[HISS] Mn2SiW (#225), (110) slab, thickness t = 4.1 Å: theoretical energy gap = 0.00 eV
[HSE06] rock-salt lead polonide: theoretical energy gap = 0.68 eV
[PBEsol] Al2Au2Sr, (100) surface slab, film thickness ~9 Å, plane indexed on the ordered lattice, Ge replacing the outermost Al atoms: theoretical energy gap = 0.00 eV
[r2SCAN] BNTi2 (#63), (001) slab, thickness t = 7.5 Å: theoretical energy gap = 0.00 eV
[GW (G₀W₀@r2SCAN)] strontium iodide (#166), ultrathin sheet, layer number N = 1: theoretical energy gap = 7.38 eV
[LDA] AgGa3La2Pd2Pt2 (#24): theoretical energy gap = 0.00 eV
[HSE06] HfNi3Zr (#36): theoretical energy gap = 0.00 eV
[HISS] Cd2HgTe3, (010) surface slab, ~14 Å thick ({110} of the parent cubic lattice), outermost Te replaced by Se: theoretical energy gap = 1.72 eV
[N12-SX] ordered Rb2Se0.5Te0.5 (#166), (11-20) slab, thickness t = 8.7 Å: theoretical energy gap = 2.19 eV
[HSE06] Ir2La2P3Pt2 (#119): theoretical energy gap = 0.00 eV
[HSE06] Nb2Si2Ta (#127), (101) slab, thickness t = 12.3 Å: theoretical energy gap = 0.00 eV
[PBEsol] Ru3W (#139), (100) slab, thickness t = 7.6 Å: theoretical energy gap = 0.00 eV
[rVV10] titanium monofluoride (#166): theoretical energy gap = 0.00 eV
[r2SCAN] RaPbTeO6 (P312), (11-20) surface, 8.3 Å film: theoretical energy gap = 1.85 eV
[PBEsol] CoInTi2 (#12), (100) slab, thickness t = 18.5 Å: theoretical energy gap = 0.00 eV
[r2SCAN+rVV10] FePtNi2 (I-4m2), (100) surface, 7.3 Å film: theoretical energy gap = 0.00 eV
[HISS] Br6Cs2HgSn (#148), (10-10) slab, thickness t = 9.2 Å (remark: doubtful: the cells may differ in a second way, such as a distortion that only some of them made, so their differences needn't come from the stated change): theoretical energy gap = 3.39 eV
[PBEsol] LaMg2Zn2, (100) surface slab, film thickness ~9 Å, plane indexed on the ordered lattice, Sc replacing the outermost La atoms: theoretical energy gap = 0.00 eV
[DD-r2SCANH] InAlO3 (Cmc21): theoretical energy gap = 5.39 eV
[HSE06] CoNbRu (#194): theoretical energy gap = 0.00 eV
[r2SCAN] GaSiSr (#187), (11-20) slab, thickness t = 10.4 Å: theoretical energy gap = 0.00 eV
[PBEsol] AgSr2 (#12), (110) slab, thickness t = 12.0 Å: theoretical energy gap = 0.00 eV
[r2SCAN] CoSn, (10-10) surface slab, about 10 Å thick, with silicon in place of the outermost tin (remark: doubtful: the cell isn't fully relaxed): theoretical energy gap = 0.00 eV
[HSE06] BaCuSbSr (#216): theoretical energy gap = 0.57 eV